Calculations on tetragonal BaMgAl (space group I4/mmm) (under uniaxial strain of +2% in the [110] direction, other dimensions fixed) with PBEsol (remark: without LO-TO splitting) yield a top optical phonon of 287 cm⁻¹. With PET-OMat-S+D3(BJ) (machine-learned potential), we obtain for tetragonal Ga$_{5}$PSb$_{4}$ (space group I-4) (remark: without LO-TO splitting) a top optical phonon of 335 cm⁻¹.